Compound, Space group, Case, Theory, Energy of the lowest plasmon for the best-conducting or the mean polarisation [eV]
HfOsP, No. 189, "wavelength: 633, thickness: 10", "r2SCAN, for the best-conducting or the mean polarisation", 22.86